ordered Sn0.3Si0.7 (space group I-4m2), -1% (001) biaxial strain
functional: SevenNet-0 (machine-learned potential)
remark: doubtful: it relaxed to a cell whose proportions differ from the given one's by over 8%
lowest optical phonon at the zone centre (negative if imaginary): 38.27 cm⁻¹

Au2AgCu (space group Cmmm)
functional: PET-OMAD-S (machine-learned potential)
lowest optical phonon at the zone centre (negative if imaginary): 44.41 cm⁻¹

Ni3CuAl2 (space group P4/mmm)
functional: DFT-PBEsol
lowest optical phonon at the zone centre (negative if imaginary): 148.5 cm⁻¹

Ag2ZnPbS2Te2 (space group Fmm2)
functional: DFT (LDA)
lowest optical phonon at the zone centre (negative if imaginary): 35.72 cm⁻¹

BaNiLiGa (space group R3m)
functional: DFT-PBEsol
lowest optical phonon at the zone centre (negative if imaginary): 45.55 cm⁻¹

CdSnPAs (space group I2_12_12_1), -2% (100) biaxial strain
functional: N12
lowest optical phonon at the zone centre (negative if imaginary): 50.12 cm⁻¹

Ca2SeH2 (space group P-3m1)
functional: BEEF-vdW
lowest optical phonon at the zone centre (negative if imaginary): 135.8 cm⁻¹

GaNbO4 (space group Pnc2)
functional: DFT-PBEsol
lowest optical phonon at the zone centre (negative if imaginary): 118.3 cm⁻¹
mean electronic relative permittivity: 5.596
mean lattice thermal conductivity at 300 K: 4.977 W/(m K)
mean lattice thermal conductivity at 300 K with a single isotope of each element: 4.986 W/(m K)
long-wavelength refractive index (mean over directions): 2.366

ordered Hf0.5Zr0.5Pd2 (space group F-43m)
functional: DFT-PBEsol
lowest optical phonon at the zone centre (negative if imaginary): -81.72 cm⁻¹

ZrTiPt (space group P4/nmm)
functional: DFT (r2SCAN)
lowest optical phonon at the zone centre (negative if imaginary): 76.60 cm⁻¹

K4H2ClBr (space group P2/m), at a pressure of 6 GPa
functional: DFT-PBEsol
lowest optical phonon at the zone centre (negative if imaginary): 46.65 cm⁻¹

ordered LiBa0.5Ca0.5P (space group P-3m1)
functional: DFT (r2SCAN)
lowest optical phonon at the zone centre (negative if imaginary): 82.82 cm⁻¹